Relaxed structures from a DFT study of an ordered monolayer of the carboxylic acid C7HF5O2 (R-COOH → RCOO* + H*, R = pentafluorophenyl, H* on a surface anion) on bare rutile SnO2(110)

They can include metastable forms, forms that only their symmetry keeps from distorting, and reference structures, such as a clean host or a free molecule. Many lattices were held, and may come from another functional. Learned potentials proposed many of the starting structures, and made any amorphous part.

A slab (14 C, 10 F, 2 H, 84 O and 40 Sn atoms), relaxed in rev-vdW-DF2 with the first 60 atoms held:
150
Lattice="13.1059 9.1646 0 -3.8451 5.4987 0 0 0 42" pbc="T T F"
O 0.697 4.582 1
O 3.318 6.415 1
O 5.939 8.248 1
O 8.56 10.081 1
O 11.181 11.913 1
Sn -0.614 3.666 2.164
Sn 2.007 5.498 2.164
Sn 4.628 7.331 2.164
Sn 7.249 9.164 2.164
Sn 9.871 10.997 2.164
O 0.594 1.937 2.285
O 3.216 3.77 2.285
O -1.823 5.394 2.286
O 5.837 5.603 2.285
O 0.799 7.226 2.286
O 8.458 7.436 2.285
O 3.42 9.059 2.286
O 11.079 9.269 2.285
O 6.041 10.892 2.286
O 8.662 12.725 2.286
Sn 2.619 1.833 2.57
Sn 5.24 3.666 2.57
Sn 7.861 5.498 2.57
Sn 10.483 7.331 2.57
Sn 13.104 9.164 2.57
O 0.697 4.582 3.616
O 3.318 6.415 3.616
O 5.939 8.248 3.616
O 8.56 10.08 3.616
O 11.181 11.913 3.616
O 2.619 1.833 4.556
O 5.24 3.666 4.556
O 7.861 5.499 4.556
O 10.482 7.332 4.556
O 13.103 9.165 4.556
Sn 0.696 4.582 5.634
Sn 3.317 6.415 5.634
Sn 5.939 8.248 5.634
Sn 8.56 10.081 5.634
Sn 11.181 11.914 5.634
O 0.139 2.589 5.745
O 2.76 4.421 5.745
O -1.368 4.743 5.744
O 5.381 6.254 5.745
O 1.254 6.576 5.744
O 8.002 8.087 5.745
O 3.875 8.409 5.744
O 10.624 9.92 5.745
O 6.496 10.242 5.744
O 9.117 12.075 5.744
Sn 1.308 0.917 5.898
Sn 3.93 2.749 5.898
Sn 6.551 4.582 5.898
Sn 9.172 6.415 5.898
Sn 11.793 8.248 5.898
O 2.619 1.833 7.166
O 5.24 3.666 7.166
O 7.861 5.498 7.166
O 10.483 7.331 7.166
O 13.104 9.164 7.166
O 0.715 4.593 7.763
O 3.304 6.406 7.762
O 5.952 8.26 7.769
O 8.542 10.073 7.764
O 11.178 11.913 7.752
Sn -0.604 3.673 9.046
Sn 9.861 10.993 9.041
O 0.553 1.988 9.144
O -1.792 5.336 9.141
Sn 2.009 5.496 9.113
Sn 4.628 7.329 9.051
Sn 7.248 9.166 9.118
O 3.188 3.813 9.216
Sn 7.858 5.499 9.235
O 5.799 5.645 9.158
O 0.833 7.181 9.215
O 8.436 7.49 9.203
O 3.452 9.009 9.168
O 11.048 9.321 9.192
O 6.082 10.856 9.21
O 8.697 12.68 9.2
Sn 0.005 0.006 9.272
Sn -1.235 7.322 9.263
Sn 10.49 7.341 9.281
Sn 1.401 9.163 9.278
O 0.663 4.563 10.441
O 3.349 6.428 10.419
O 5.92 8.222 10.435
O 8.595 10.103 10.437
O 11.177 11.913 10.396
O 0.029 0.033 11.323
O 7.824 5.494 11.259
O -1.298 7.268 11.297
O 10.521 7.38 11.372
O 1.431 9.181 11.364
Sn -1.924 2.757 12.397
O 2.757 4.421 12.402
O 1.273 6.582 12.431
O 6.5 10.244 12.409
Sn 0.707 4.593 12.523
Sn 3.316 6.397 12.473
O 8.012 8.106 12.461
Sn 5.944 8.248 12.499
Sn 8.542 10.081 12.504
Sn 9.136 6.395 12.62
Sn 0.03 8.207 12.599
O 0.089 2.626 12.73
O -1.353 4.692 12.716
O 5.358 6.274 12.713
Sn 11.858 8.306 12.705
O 3.886 8.363 12.689
O 10.596 9.975 12.732
Sn 2.758 10.103 12.709
O 9.149 12.046 12.73
Sn 1.313 0.925 12.853
O 4.067 11.004 13.94
O 2.678 1.884 13.976
O 10.435 7.376 13.985
O 1.386 9.131 14.02
O 13.086 9.151 14.026
O 1.037 4.931 14.65
O 3.021 6.083 14.611
O 6.261 8.488 14.619
H 4.799 4.235 14.661
O 8.069 9.922 14.679
H 6.872 12.433 14.812
C 1.953 5.644 15.178
C 7.125 9.229 15.191
C 1.774 6.03 16.608
F 3.712 7.479 16.625
C 6.965 9.293 16.681
F 6.789 11.679 16.653
F -0.187 4.661 16.896
F 7.094 6.921 16.86
C 2.639 6.951 17.243
C 6.771 10.506 17.342
C 0.69 5.554 17.377
C 6.896 8.121 17.441
C 2.427 7.379 18.55
C 0.474 5.978 18.687
C 6.498 10.567 18.705
C 6.648 8.158 18.81
F 3.272 8.264 19.118
C 1.341 6.895 19.276
F 6.284 11.752 19.308
F -0.569 5.501 19.391
C 6.441 9.385 19.442
F 6.595 7.017 19.523
F 1.134 7.308 20.534
F 6.186 9.427 20.759

A slab (14 C, 10 F, 2 H, 84 O and 40 Sn atoms), relaxed in rev-vdW-DF2 with the first 60 atoms held:
150
Lattice="-14.3298 -1.8329 0 1.2239 -7.3316 0 0 0 42" pbc="T T F"
O -3.322 -6.416 1
O -12.409 -4.583 1
O -0.701 -4.583 1
O -9.788 -2.75 1
O -7.167 -0.917 1
Sn -4.632 -7.332 2.164
Sn -2.011 -5.499 2.164
Sn -11.099 -3.666 2.164
Sn 0.61 -3.666 2.164
Sn -8.477 -1.833 2.164
O -8.462 -7.437 2.286
O -12.511 -7.227 2.285
O -0.803 -7.227 2.285
O -5.841 -5.604 2.286
O -9.89 -5.394 2.285
O -3.22 -3.771 2.286
O -7.269 -3.561 2.285
O -12.307 -1.938 2.286
O -0.599 -1.938 2.286
O -4.648 -1.729 2.285
Sn -10.487 -7.332 2.57
Sn -7.866 -5.499 2.57
Sn -5.245 -3.666 2.57
Sn -2.623 -1.833 2.57
Sn -0.002 0 2.57
O -3.322 -6.416 3.616
O -12.409 -4.583 3.616
O -0.701 -4.583 3.616
O -9.788 -2.75 3.616
O -7.167 -0.917 3.616
O -10.487 -7.331 4.556
O -7.866 -5.498 4.556
O -5.245 -3.666 4.556
O -2.624 -1.833 4.556
O -0.003 0 4.556
Sn -3.322 -6.415 5.634
Sn -12.41 -4.582 5.634
Sn -0.701 -4.582 5.634
Sn -9.788 -2.749 5.634
Sn -7.167 -0.916 5.634
O -8.007 -8.088 5.744
O -12.967 -6.576 5.745
O -1.258 -6.576 5.745
O -5.386 -6.255 5.744
O -10.346 -4.743 5.745
O -2.765 -4.422 5.744
O -7.725 -2.91 5.745
O -11.852 -2.589 5.744
O -0.144 -2.589 5.744
O -5.103 -1.077 5.745
Sn -11.798 -8.248 5.898
Sn -9.176 -6.415 5.898
Sn -6.555 -4.582 5.898
Sn -3.934 -2.749 5.898
Sn -1.313 -0.916 5.898
O -10.487 -7.332 7.166
O -7.866 -5.499 7.166
O -5.245 -3.666 7.166
O -2.623 -1.833 7.166
O -0.002 0 7.166
O -5.936 -8.222 7.766
O -3.34 -6.41 7.77
O -12.428 -4.595 7.763
O -0.692 -4.578 7.77
O -9.784 -2.754 7.752
Sn -11.116 -3.671 9.034
Sn -8.466 -1.824 9.04
Sn -4.63 -7.325 9.117
O -0.837 -7.177 9.141
Sn -2.012 -5.497 9.07
Sn 0.602 -3.668 9.124
O -8.435 -7.488 9.193
O -12.535 -7.174 9.211
O -5.812 -5.645 9.215
Sn -7.871 -5.498 9.242
O -9.933 -5.349 9.18
O -3.197 -3.814 9.206
O -7.301 -3.51 9.182
O -12.266 -1.976 9.197
O -0.562 -1.989 9.157
O -4.692 -1.681 9.19
Sn -10.488 -7.328 9.282
Sn -5.245 -3.661 9.282
Sn -2.621 -1.826 9.258
Sn -0.009 -0.002 9.256
O -3.298 -6.41 10.437
O -12.372 -4.554 10.44
O -0.725 -4.6 10.446
O -9.782 -2.763 10.38
O -7.207 -0.934 10.445
O -7.94 -5.45 11.281
O -2.609 -1.788 11.291
O -0.023 -0.026 11.287
O -10.43 -7.367 11.386
O -5.267 -3.634 11.37
O -12.951 -6.564 12.416
O -5.389 -6.249 12.405
Sn -9.78 -2.771 12.371
O -0.142 -2.593 12.437
Sn -5.943 -8.229 12.517
Sn -3.33 -6.428 12.504
Sn -12.435 -4.574 12.511
Sn -0.687 -4.577 12.526
O -5.122 -1.075 12.488
Sn -11.854 -8.281 12.654
O -8.018 -8.157 12.732
O -1.293 -6.525 12.71
Sn -9.137 -6.396 12.724
Sn -6.593 -4.607 12.664
O -2.76 -4.456 12.685
O -7.762 -2.878 12.708
Sn -3.873 -2.709 12.666
O -11.79 -2.601 12.703
O -10.369 -4.704 12.754
Sn -1.323 -0.906 12.763
O -13.085 -9.157 13.96
O -10.517 -7.327 14.043
O -7.81 -5.542 13.962
O -5.281 -3.609 13.991
O -2.638 -1.837 13.98
O -5.638 -7.985 14.648
O -12.74 -4.851 14.65
H -10.944 -6.75 14.71
O -3.814 -6.569 14.661
O -0.34 -4.24 14.656
H -4.977 -4.031 14.822
C 0.415 -3.309 15.103
C -4.754 -7.247 15.2
F -12.597 -2.74 16.129
C -0.143 -2.424 16.153
F -2.112 -3.775 16.452
C -13.864 -3.019 16.467
F -4.67 -4.773 16.645
C -1.456 -2.619 16.635
C -4.836 -7.16 16.691
F -6.293 -2.192 16.91
C -0.227 -0.176 17.127
F -12.745 -8.147 17.349
C -4.743 -5.93 17.35
C -2.142 -1.623 17.317
C -6.221 -0.974 17.479
C -1.538 -0.388 17.541
F -3.403 -1.839 17.749
F -0.994 -6.746 18.17
C -4.784 -5.83 18.736
C -6.25 -0.9 18.87
F -4.713 -4.631 19.342
C -4.915 -6.992 19.498
F -6.363 -2.019 19.609
F -4.945 -6.913 20.838
